PBEsol predicts that Sc2V2AlGaAs2 [Pm] (1 + 1 superlattice) has a mean distance from Al to its 10 nearest neighbours of 2.720 Å and a mean distance from Ga to its 10 nearest neighbours of 2.719 Å.